Computed values

## W(110) (clean surface), Si atom (in SiH; bonded to H, and to 4 W of the surface) of the adsorbed product of the step SiH3* → SiH2* + H* (earlier: SiH4 dissociates at its bond to H), coverage = 0.88/nm2
r²SCAN ΔSCF on r²SCAN+rVV10 geometries results
remark: its lab check passed, but had no case like this; the product may have lower forms
E$_{B}$(Si 2p3/2) (E$_{F}$ = 0, calibrated to one experimental line): 99.24 eV

## 4-atom Pd cluster on the bare ZrN(100) surface, most stable structure located, not reacted with the substrate
r²SCAN+rVV10 results
remark: this method missed its lab check; the program warned about an electronic state
energy gain per atom on clustering of isolated adatoms (positive if clustering is favourable): 0.42 eV
dissociation energy for loss of one atom as an isolated adatom: 0.78 eV
average binding energy per atom of the supported cluster, free-atom reference (positive = bound): 3.89 eV
energy cost of dividing into two surface-bound clusters with 2 and 2 atoms: 0.69 eV

## O vacancy with 2 N in place of 2 O beside it near the interface of monoclinic HfO2(001) on amorphous SiO2, 0.2 Å inside the m-HfO$_{2}$ layer, measured from interface 1
r2SCAN meta-GGA results
remark: one site in one model; a metastable level in HSE06; involves a charge at which two N have bonded as N2 or its anion; the defect moves or rebonds away from this site; its depth differs with its charge; the same calculation in HSE06 missed its lab check
E$_{t}$ − E$_{V}$ (+6/+5, m-HfO$_{2}$): 1.52 eV

## amorphous InGaZnO$_{4}$ quenched at 3 K/ps, Ga atom (bonded to 4 O; 3.92 Å from the defect) at interstitial H (charge -1; as a hydroxyl; nearest metals Zn at 2.5 Å, In at 2.5 Å, Zn at 2.5 Å, In at 2.6 Å and Zn at 2.6 Å)
HSE06 on r²SCAN geometries results
remark: such values missed their lab check; a learned potential made the glass; it may ionize in a larger cell; metals trap two of the electrons, and in HSE06 such forms are almost never as stable as charge +1; includes a lasting rearrangement of the glass
⁷¹Ga NMR quadrupolar coupling parameter C_Q: 13.7 MHz

## Si$_{0.5}$Ge$_{0.5}$(100) (2×1) reconstruction with one F on each atom of the dimers, etch step (*Si)GeF3 + F(g) → *Si• + GeF4(g) (F• breaking the last Ge-Si back bond, from the Ge side; once the site has reacted with 2 F2), at a site where one Ge atom starts bonded to F at 1.70, F at 1.75, F at 1.75, F at 2.28, Si at 2.37 Å, 1.22 nm² cell
r²SCAN+rVV10 results
remark: one random arrangement of the alloy
zero-point correction to ΔE$_{r}$, non-interacting reactants to non-interacting products: 0.03 eV

## initially unpassivated rhodium (111) surface with sulfur adsorbed to an areal density of 5.4 atoms/nm², reaction 1/2 S2(g) → S(surface), 0.75 nm^2 surface supercell
rev-vdW-DF2//r²SCAN+rVV10 results
remark: r2SCAN+rVV10 missed its lab check; r2SCAN+rVV10's magnetism here may be an artefact
cumulative average reaction energy up to this coverage, starting from zero: -3.05 eV
interval-averaged reaction energy (coverage from 4.0/nm² to the current coverage): -2.96 eV

## TiB2 (P6/mmm), Au migration by the vacancy mechanism, on Ti's site, paired with a vacancy of Ti
optB86b-vdW on r²SCAN geometries results
remark: not checked against measurements; may not be converged with the cell's size
solute–vacancy binding energy (positive = attractive): 0.47 eV

## Si$_{3}$N$_{4}$ layer on the (001) surface of silicon, N atom (bonded to 3 Si at 1.75 to 1.77 Å; 2.2 Å from the defect's centre; 4.4 Å into the amorphous Si3N4 from the interface) at interstitial H (charge -1; 4.6 Å into the amorphous Si3N4 from the interface) in a stack
r²SCAN ΔSCF on HSE06 geometries results
remark: atoms' shifts narrowly missed their lab check; one small model of the interface
N 1s BE shift vs. the same atom without the defect: -0.38 eV

## β-trisilicon tetranitride, Si-site As (As$_\text{Si}$), defect charge -3, off-center As resembling an interstitial next to a vacancy, scattering by free carriers excluded, 1e20 defects per cm³, mean over crystal directions
HSE06 (partly with r²SCAN force constants) + T-matrix and Boltzmann transport results
remark: the same calculation in r2SCAN missed its lab check on dopants that give free carriers; the defect's scattering is probably a little low; this method makes the pure crystal's conductivity far too high
κ$_{lat}$(200 K): 85.3 W/(m K)
κ$_{lat}$(400 K): 49.8 W/(m K)
κ$_{lat}$(600 K): 38.0 W/(m K)

## clean m-HfO$_{2}$(001), C atom (bonded to 3 H and C; 2.1 Å above the adsorbate-free surface's top heavy atom; one of 2 alike) of intact adsorbed AlEt3, coverage = 0.95/nm2
r²SCAN on r²SCAN+rVV10 geometries results
remark: the surface is metastable, as it has a lower form; at best metastable, as a reacted form is lower
ground-state Bader charge of C: 0.04 e
Q$_{Bader}$ of C (final state, incl. core-hole charge): -1.08 e
adsorbate's uptake of Bader electrons in response to core ionisation (overstates the charge transfer): 0.12
max–min spread in initial-state C 1s chemical shifts among like atoms: 0.16 eV

## gas-phase protolysis Ni(EtCp)2 + N2H4 → Ni(NH2NH)(EtCp) + EtCpH, EtCpH: 1-ethylcyclopentadiene
ωB97M-V//ωB97X-D3(BJ) results
remark: this method missed its lab check on activation energies
activation enthalpy at 298 K relative to the separated reactants on the singlet surface: 130.6 kJ mol⁻¹

## amorphous InZnO_x (In/Zn = 1/5), In atom (bonded to 5 O; 2.90 Å from the defect) at interstitial H (charge +1; as a hydroxyl; nearest metals Zn at 2.3 Å, Zn at 2.3 Å, Zn at 2.6 Å, Zn at 2.6 Å and Zn at 2.7 Å)
LAK on r²SCAN geometries results
remark: such values missed their lab check, which had only other elements; a learned potential made the glass
¹¹⁵In quadrupolar coupling constant C_Q: 190 MHz

## amorphous InZnO_x (In/Zn = 2/1), O atom (bonded to 3 In and 1 Zn at 2.07 to 2.20 Å), pristine, quenched model 3
r²SCAN with semicore states results
remark: such values missed their lab check; a learned potential made the glass
¹⁷O quadrupolar coupling constant C_Q: -2.74 MHz

## 2-atom Al cluster on the bare RuAl(110) surface, most stable structure located, not reacted with the substrate
GGA-PBEsol results
remark: the same calculation in r2SCAN+rVV10 missed its lab check
energy gain per atom on clustering of isolated adatoms (positive if clustering is favourable): 0.01 eV
dissociation energy for loss of one atom as an isolated adatom: 0.02 eV
formation energy per atom relative to the bulk metal: -0.78 eV
average binding energy per atom of the supported cluster, free-atom reference (positive = bound): 4.59 eV

## amorphous GaZnO_x (Ga/Zn = 1/2), O atom (bonded to 1 Ga and 3 Zn; 3.77 Å from the defect) at an O vacancy holding one H (charge -1; as H on metal; the missing O was bonded to 1 Ga and 3 Zn; nearest metals Ga at 1.7 Å, Zn at 1.9 Å, Zn at 2.1 Å, Zn at 2.3 Å and Ga at 3.5 Å)
r2SCAN meta-GGA results
remark: not checked against measurements; a learned potential made the glass; metals trap two of the electrons, and in HSE06 such forms are almost never as stable as charge +1; without the cell's charged background, about 0.2 eV higher per unit of positive charge; with the core hole its sign may differ
O 1s binding energy shift in the initial-state approximation, relative to the O mean in the pristine film: 0.15 eV
initial-state oxygen 1s core-electron binding energy minus that of the same atom without the defect: -0.06 eV

## gaseous BiF4, name: bismuth tetrafluoride
binary-encounter-Bethe (BEB) theory on G0W0 levels//ωB97X-D3(BJ) results
remark: this method missed its lab check
maximum total ionisation cross section by electron impact: 8.46 Å²

## alpha-quartz silicon(IV) oxide, Si-site Ga neighboring Si-site Zr (Ga$_\text{Si}$–Zr$_\text{Si}$), charge 0, spin 1/2, about C1 symmetry, nucleus: Si with 4 O at 1.60 to 1.62 Å, 4.84 Å from the atom with the most spin
DD-PBE0 on HSE06 geometries results
remark: HSE06, which gave the structure, may spread the hole too far
spin density integrated over the atom's Voronoi cell: 0.000 electrons

## bare (110) facet of GaSb, etch step (*Sb)2(*SbBr)GaBr → the surface without it + GaBr(g) (GaBr leaving; once the site has reacted with 1 Br2), 1.58 nm^2 surface supercell
HSE06-D3(BJ)//r²SCAN+rVV10 results
remark: not checked against measurements; it's only for a move to another site; the saddle may be that of another motion
activation energy: 1.92 eV
E$_{a}$,rev (from the adsorbed products): 0.81 eV
overall barrier height with desorption, max(E$_{j}$ − E$_{i}$) for state j after state i: 2.31 eV

## amorphous GaZnO_x (Ga/Zn = 5/1), O atom (bonded to 2 Ga and 1 Zn; 3.40 Å from the defect) at an O vacancy holding two H (charge +2; as one H on metal and a hydroxyl; the missing O was bonded to 3 Ga; nearest metals Ga at 1.9 Å, Ga at 2.0 Å, Ga at 2.1 Å, Zn at 3.0 Å and Ga at 3.1 Å)
r2SCAN meta-GGA results
remark: such values missed their lab check; a learned potential made the glass; the sign means little, as η is near 1
¹⁷O quadrupolar coupling constant C_Q: 4.01 MHz
quadrupole asymmetry parameter η: 0.92

## In$_{2}$O$_{3}$ in the amorphous phase, In atom (bonded to 5 O at 2.07 to 2.37 Å), pristine, quenched model 5
LAK on r²SCAN geometries results
remark: such values missed their lab check, which had only other elements; a learned potential made the glass
¹¹⁵In quadrupolar coupling constant C_Q: -201 MHz

## ZnO (wurtzite), Co content 8.33% of cation sites, zero stress, one Zn$_{44}$Co$_{4}$O$_{48}$ special quasirandom structure (SQS), single-domain
HSE06 hybrid DFT results
remark: not checked against measurements
stress-form piezoelectric constant (e33): 1.14 C m⁻²
stress-form piezoelectric constant (e31): -0.55 C m⁻²
stress-form piezoelectric constant (e15): -0.42 C m⁻²
effective piezoelectric stress coefficient e$_{31}$,f of a clamped film: -1.10 C m⁻²

## CH$_{3}$N(CH$_{2}$)CH$_{2}$CH$_{2}$N(CH$_{3}$)CH$_{3}$ adsorbed on the AlCl-precovered (4.4 nm⁻²), Al/Co-terminated CoAl(110) surface, cell cross-section 0.91 nm^2
rev-vdW-DF2 results
q$_{ads}$ (Bader): -0.53 e
ΔΦ$_{ads}$: -1.10 eV
largest harmonic frequency of the adsorbed species: 3038 cm-1

## alpha-Al2O3 (R-3c), Ga on Al's site next to N on O's site, charge +4, C1 symmetry, local vibrational mode: the highest of 2
r2SCAN meta-GGA results
fraction of the mode's kinetic energy localized on the defect's N atom: 0.59
normalized kinetic energy distribution (KED) weight in the mode for a neighboring O atom 1.37 Å away from the defect's N: 0.28
normalized kinetic energy distribution (KED) weight in the mode for a neighboring O atom 1.39 Å away from the defect's N: 0.08
vibration angle of the defect's N atom with respect to the c-axis: 24 deg

## a-InGaZnO (In:Ga:Zn = 1:3:2), O atom (bonded to 1 Ga and 3 Zn; 2.64 Å from the defect) at interstitial H (charge -1; as a hydroxyl; nearest metals Zn at 2.4 Å, Zn at 2.4 Å, Zn at 2.4 Å, Ga at 2.6 Å and In at 2.7 Å)
HSE06 on r²SCAN geometries results
remark: such values missed their lab check; a learned potential made the glass; metals trap two of the electrons, and in HSE06 such forms are almost never as stable as charge +1; includes a lasting rearrangement of the glass
¹⁷O quadrupolar coupling constant C_Q: -1.35 MHz